[PET-OMAD-S (machine-learned potential)] MoW2TeS2Se3, two-dimensional crystal: energy of mixing from W2MoS3Se3 and W2MoTe3Se3 as such sheets = -0.591 meV/atom